Calculated properties

triclinic Sr2B2S5 (space group P1, no. 1), neutral B-on-S antisite (B(S)) (site 3 of 5), 36-atom host supercell; HSE06; calculated width of the largest electronic gap close to EF 1.556 eV; calculated HOMO-LUMO gap 1.556 eV; total magnetization of the cell 1 μB; maximum local spin moment 0.128 μB
orthorhombic HfGeSi2O8 (space group Cmm2, no. 35); optB88-vdW; calculated width of the largest electronic gap close to EF 2.868 eV; calculated HOMO-LUMO gap 2.868 eV
SrHOI (space group C2/m); r2SCAN; calculated width of the largest electronic gap close to EF 4.527 eV; calculated HOMO-LUMO gap 4.527 eV
rhombohedral Ga7P6As (space group R3m, no. 160), neutral Cu in an interstitial position (Cu(i)), 42-atom host supercell; r2SCAN; calculated width of the largest electronic gap close to EF 0.965 eV; calculated HOMO-LUMO gap 0.000 eV
hafnium triselenide, two-dimensional crystal; HSE06; calculated width of the largest electronic gap close to EF 1.252 eV; calculated HOMO-LUMO gap 1.252 eV
ZrTeS4, Se-on-S substitution (Se(S)) (next to 2 Te and 1 Zr) in a sheet, 1-in-48 replacement; HSE12s (remark: doubtful: the cells may differ in a second way, such as a distortion that only some of them made, so their differences needn't come from the stated change); calculated width of the largest electronic gap close to EF 1.879 eV; calculated HOMO-LUMO gap 1.879 eV
wurtzite aluminum nitride (space group P63mc, no. 186); r2SCAN; calculated width of the largest electronic gap close to EF 4.878 eV; calculated HOMO-LUMO gap 4.878 eV; vs experimental value: band gap = 6.2 eV (wurtzite, 298 K)
monoclinic Al3InAs3Sb (space group Pm, no. 6), neutral In monovacancy (V(In)), 32-atom host supercell; PBEsol; calculated width of the largest electronic gap close to EF 0.506 eV; calculated HOMO-LUMO gap 0.000 eV